Calculated properties

Calculations on L11 CuNi [R-3m] with DFT (PBEsol) yield a highest zone-centre vibration of the computed cell of 298.6 cm⁻¹.
With hybrid DFT (HSE06), we obtain for orthorhombic Bi2O2S [Fmmm] a highest zone-centre vibration of the computed cell of 517.1 cm⁻¹.